{"compound": "alpha-quartz SiO2", "system": "C_O-C_O pair, charge -1, spin 1/2, about C1 symmetry, nucleus: O with 2 Si at 1.60 to 1.65 Å, 2.86 Å from the atom with the most spin", "method": "r2SCAN on HSE06 geometries", "¹⁷O quadrupole coupling constant [MHz]": -4.69, "∫(ρ↑ − ρ↓) dV over the atom's Voronoi cell [electrons]": 0.024}
{"compound": "monoclinic HfO2", "system": "Ru_Hf defect, charge +1, spin 3/2, about C1 symmetry, nucleus: O with 1 Ru at 1.93 Å and 2 Hf at 2.11 Å, 1.93 Å from the atom with the most spin", "method": "r2SCAN on HSE06 geometries", "¹⁷O quadrupole coupling constant [MHz]": -4.65, "∫(ρ↑ − ρ↓) dV over the atom's Voronoi cell [electrons]": 0.104}